Simulation summary

Q: What does HISS give for an undercoordinated Si site (three C neighbors, one dangling bond) to which H has been added near the boundary between SiO2 and 4H-SiC(1-100) (depth 0.4 Å in 4H-SiC, interface 2) (remark: one site in one model; a lower structure may be missing; the defect moves or rebonds away from this site; the same calculation in HSE06 missed its lab check)?
A: The transition level above valence band of 4H-SiC (+1/0) is 0.55 eV.